## KCa2Cu2 (P-6m2, hexagonal)
PBEsol results
formation energy: -0.04 eV/atom